DFT results

1. ZnMn3O7 [R-3]: HSE06 calculated band gap 3.4 eV
2. tetragonal Ag6CaGe2 [P4/mmm]: r²SCAN (remark: metallic, and in good metals electrons carry most of the heat) bulk over shear modulus 3.27, longitudinal sound speed 3.79 km/s, transverse sound speed 1.77 km/s, mean sound speed 1.99 km/s, Debye temperature 222 K, minimum lattice thermal conductivity 0.57 W/(m K)
3. cubic MgNiScZn [F-43m]: r²SCAN mean Bader charge (Sc) 1.46 e, mean Bader charge (Mg) 1.55 e, mean Bader charge (Ni) -1.68 e, mean Bader charge (Zn) -1.32 e
4. orthorhombic Cu2Pd3Si [Cmmm]: r²SCAN reflectance (450 nm) 51 %, reflectance (550 nm) 58 %, reflectance (633 nm) 60 %, reflectance (650 nm) 60 %
5. BiGa2AlSe6 [C2/c]: r²SCAN+rVV10 electron mass (at 2° from c) 0.27 m_e, electron mass (along b) 0.32 m_e, electron mass (at 2° from the normal to the bc plane) 3.6 m_e
6. hexagonal C2Fe4GaZn [P-6m2]: r²SCAN quadrupole coupling size (Ga) 42.3 MHz, highest NQR line (Ga) 21.2 MHz, field gradient Vzz (C) 0.48 ×10²¹ V/m², field gradient's asymmetry (C) 0.00
7. hexagonal Mg14SbSn [P-6m2], tin-119 Mössbauer spectra: r²SCAN isomer shift against CaSnO3 or SnO2 (Sn) 2.26 mm/s
8. rhombohedral NbTe2 (niobium ditelluride) [R-3m]: r²SCAN+rVV10 states at the Fermi level 0.38 per eV per atom
9. Ta4FeRh [P4/mcc]: r²SCAN site moments (Ta) -0.08 μB, site moments (Fe) 1.39 μB, site moments (Rh) -0.04 μB
10. Li2CeSe2S [Cmmm]: r²SCAN nearest neighbours (Li–S) 2.66 Å, nearest neighbours (Li–Se) 2.70 Å, nearest neighbours (Ce–S) 2.75 Å
11. trigonal Al2BaGeSi [P3m1]: r²SCAN absorption of a small sphere in water (400 to 700 nm) 6.9 μm²/μm³, absorption of a small sphere in water (700 to 1350 nm) 3.0 μm²/μm³
12. hexagonal NiSi3Y2 [P6/mmm]: r²SCAN states at the Fermi level per eV per atom of its element (Y 4d) 0.61, states at the Fermi level per eV per atom of its element (Ni 3d) 0.37, states at the Fermi level per eV per atom of its element (Si 3p) 0.13
13. Ce3Rh2 [R-3]: r²SCAN nearest neighbours (Ce–Rh) 2.78 Å
14. trigonal CdCl6MnPb [P-31c]: HSE06 calculated least direct gap 4.44 eV, calculated band gap with spin-orbit coupling 3.69 eV
15. Ba2EuReO6 [Fm-3m]: r²SCAN mean Bader basin volume (Ba) 23.6 Å³, mean Bader basin volume (Eu) 15.1 Å³, mean Bader basin volume (Re) 9.5 Å³, mean Bader basin volume (O) 13.6 Å³
16. tetragonal Cu3La2NiSb4 [P-4m2]: r²SCAN interband ε2 (3 eV) 13, interband ε2 (5 eV) 8.2
17. La2MgIr4Sb3 [P-4m2]: r²SCAN absorption of a small sphere in water (400 to 700 nm) 15 μm²/μm³, absorption of a small sphere in water (700 to 1350 nm) 6.6 μm²/μm³
18. Cs2SeBr6 [Fm-3m]: r²SCAN+rVV10 energy above hull 0.0 meV/atom, cohesive energy 2.57 eV/atom, density 4.50 g/cm³
19. trigonal F6InNaW [P-31c]: r²SCAN+U shifted to the HSE06 gap refractive index at 589 nm (across c) 1.67, refractive index at 589 nm (along c) 1.68
20. Cs2CuSbBr6 [Fm-3m]: r²SCAN+rVV10 mean electron effective mass 0.28 electron masses
21. tetragonal Al2Sn2Sr [I4/mmm]: r²SCAN nearest neighbours (Al–Al) 2.58 Å, nearest neighbours (Al–Sn) 2.84 Å, nearest neighbours (Sr–Sn) 3.63 Å
22. monoclinic Al2Br8Cu [C2/m]: r²SCAN+U+rVV10 net magnetic moment 0.0 μB per atom
23. hexagonal IrSiZn2 [P6_3/mmc]: r²SCAN mean Bader charge (Ir) -2.23 e, mean Bader charge (Zn) 0.47 e, mean Bader charge (Si) 1.28 e
24. Ti6AlSb [Amm2]: r²SCAN mean Bader charge (Ti) 0.52 e, mean Bader charge (Al) -1.25 e, mean Bader charge (Sb) -1.87 e